Crystal; Method; Energy relative to the P42/mnm structure [meV/atom]
CO2 phase III; r2SCAN+D3(BJ)-ATM; -0.47